We ran r2SCAN+rVV10 on C$_{16}$H$_{20}$MnN$_{10}$O$_4$S$_2$ (#2) and found that its mean atoms-in-molecules (AIM) charge on Mn is 1.58 e, its mean atoms-in-molecules (AIM) charge on C is 0.53 e, its mean atoms-in-molecules (AIM) charge on O is -1.27 e, its mean atoms-in-molecules (AIM) charge on N is -1.16 e, its mean atoms-in-molecules (AIM) charge on H is 0.32 e and its mean atoms-in-molecules (AIM) charge on S is 0.13 e. When YNi$_4$As$_2$ (#136) is calculated with r2SCAN, the mean atoms-in-molecules (AIM) charge on Y is 1.72 e, the mean atoms-in-molecules (AIM) charge on Ni is -0.05 e and the mean atoms-in-molecules (AIM) charge on As is -0.75 e. We ran r2SCAN+rVV10 on SrLuCuTe3 (Cmcm) and found that its mean atoms-in-molecules (AIM) charge on Sr is 1.49 e, its mean atoms-in-molecules (AIM) charge on Lu is 1.80 e, its mean atoms-in-molecules (AIM) charge on Cu is 0.14 e and its mean atoms-in-molecules (AIM) charge on Te is -1.15 e. When Ca$_3$InSn$_2$ (#123) is calculated with r2SCAN, the mean atoms-in-molecules (AIM) charge on Ca is 1.33 e, the mean atoms-in-molecules (AIM) charge on In is -1.17 e and the mean atoms-in-molecules (AIM) charge on Sn is -1.41 e. We ran r2SCAN+rVV10 on C$_6$H$_{11}$N$_3$O$_3$ (#4) and found that its mean atoms-in-molecules (AIM) charge on C is 0.79 e, its mean atoms-in-molecules (AIM) charge on H is 0.20 e, its mean atoms-in-molecules (AIM) charge on O is -1.26 e and its mean atoms-in-molecules (AIM) charge on N is -1.05 e. When Nb2RuSi2 (P4/mbm) is calculated with r2SCAN, the mean atoms-in-molecules (AIM) charge on Nb is 1.06 e, the mean atoms-in-molecules (AIM) charge on Ru is -1.30 e and the mean atoms-in-molecules (AIM) charge on Si is -0.41 e. We ran r2SCAN+rVV10 on SnSeS (P63mc) and found that its mean atoms-in-molecules (AIM) charge on Sn is 1.53 e, its mean atoms-in-molecules (AIM) charge on Se is -0.68 e and its mean atoms-in-molecules (AIM) charge on S is -0.85 e. When Pd$_{14}$GaSn (#123) is calculated with r2SCAN, the mean atoms-in-molecules (AIM) charge on Pd is -0.12 e, the mean atoms-in-molecules (AIM) charge on Ga is 0.71 e and the mean atoms-in-molecules (AIM) charge on Sn is 0.95 e.